{"formula": "(001) tetragonal ytterbium nickel arsenide YbNi4As2 surface", "sg": "P42/mnm, no. 136", "case": "3.7 Å film", "xc": "PET-OMat-S (machine-learned potential)", "E_surf [J/m^2]": 1.36}
{"formula": "trigonal V2Mo2STe7", "sg": "P3m1, no. 156", "case": "Al on the vanadium site (6-fold site), 1 in 6", "xc": "rVV10", "DOS within ~0.4 eV of E_F [states/eV per atom]": 0.562, "spin polarisation near the Fermi level [%]": 16.20, "net μ_spin per cell [μ_B]": 5.429, "largest atomic spin magnetic moment [μ_B]": 1.154}
{"formula": "monoclinic Sn4Pb4S4Te3Se", "sg": "Cm, no. 8", "xc": "PBEsol", "volume [Å^3/atom]": 27.5}
{"formula": "trigonal magnesium cadmium zinc sulfide MgCd2Zn3S6", "sg": "P3m1, no. 156", "case": "neutral Mg on the Zn site (site 2 of 3), 48-atom cell, from the pure elements", "xc": "r2SCAN+SOC", "remark": "doubtful: it includes the strain energy of another functional's geometry", "formation enthalpy [eV]": -1.35}
{"formula": "cubic intermetallic ScHfRhZn", "sg": "F-43m, no. 216", "xc": "HISS", "DOS within ~0.4 eV of E_F [states/eV per atom]": 0.377}
{"formula": "trigonal Zn7CdS6Te2", "sg": "P3m1, no. 156", "xc": "SevenNet-0+D3(BJ) (machine-learned potential)", "elastic stiffness constant C44 [GPa]": 15.54, "VRH Poisson's ratio": 0.368}
{"formula": "trigonal cesium potassium cadmium phosphide CsKCd2P2", "sg": "P-3m1, no. 164", "xc": "PET-MAD-S 1.6 (machine-learned potential)", "elastic stiffness constant C44 [GPa]": 15.17, "VRH Poisson's ratio": 0.225, "longitudinal sound velocity v_l (polycrystalline) [km s⁻¹]": 3.847, "transverse wave speed c_T in a polycrystalline solid [km s⁻¹]": 2.291, "Debye temperature from elastic constants [K]": 242.6}
{"formula": "hexagonal niobium manganese selenide Nb3MnSe6", "sg": "P6322, no. 182", "case": "Sb on the Nb site (site 2 of 2), 1 in 12", "xc": "PBEsol+DMFT", "largest persistent d-electron local moment in the paramagnet [μ_B]": 4.087, "largest equal-time local magnetic moment of any d shell [μ_B]": 4.174}
{"formula": "rhombohedral ordered Zn0.25Cd0.75O2", "sg": "R-3, no. 148", "xc": "PBEsol", "directionally averaged hole effective mass (harmonic mean) [m_0]": 1.134, "isotropic shear modulus μ (Hill approximation) [GPa]": 43.03, "Hill Young's modulus E_H [GPa]": 116.2, "max. Γ phonon freq. (computed cell) [cm-1]": 888.5, "alloy formation enthalpy from the Pa-3 parent compounds ZnO2 and CdO2 [meV per atom]": 19.82, "VRH Poisson's ratio": 0.350}
{"formula": "(11-20) hexagonal Zr4GeC2S surface", "sg": "P-6m2, no. 187", "case": "6.7 Å film", "xc": "HSE06", "E_vac − E_F [eV]": 2.99}
{"formula": "ordered InTe0.5Se0.5", "case": "nanosheet", "xc": "r²SCAN", "unit cell dimension a [angstrom]": 4.190, "vertical distance between the top and bottom atoms [angstrom]": 5.427}
{"formula": "(010) orthorhombic Zr5CN4 surface", "sg": "Immm, no. 71", "case": "4.6 Å film", "xc": "r2SCAN+D3(BJ)-ATM", "remark": "doubtful", "DOS within ~0.2 eV of E_F [states/eV per atom]": 0.534}
{"formula": "trigonal strontium ruthenium oxide SrRu2O6", "sg": "P-31m, no. 162", "case": "P on the O site, 1 in 18", "xc": "PBEsol", "calculated E_gap (HOMO-LUMO) [eV]": 0.000}
{"formula": "monoclinic intermetallic Sc3Co2RhPt6", "sg": "C2/m, no. 12", "xc": "r²SCAN", "magnetic moment per atom [μB per atom]": 0.36}
{"formula": "monoclinic intermetallic Sr3Au4Cu2", "sg": "C2/m, no. 12", "xc": "PBEsol", "calculated bandgap energy [eV]": 0.00}
{"formula": "L21 AlRu2Nb", "case": "Pd on the Al site, 1 in 8", "xc": "LDA", "DOS within ~0.4 eV of E_F [states/eV per atom]": 0.426}